DFT results

Formula; Case; Theory; Remark; d_O-Si [angstrom]; Bond length between surface O and adsorbate Si [angstrom]
dehydrated a-SiO2 (strained, exposed Si sites, 1.4 free OH nm⁻²); "surface O atom (bonded to Si, and to Si of the adsorbate; 0.8 Å below the adsorbate-free surface's top heavy atom) beside reacted SiH2I2 (split into HI2Si (on O) and H (on Si)), coverage = 0.69/nm2"; r2SCAN+rVV10; "one small patch, and a learned potential made the glass; the surface is metastable, as it has a lower form; other products may be lower"; 1.63; 1.63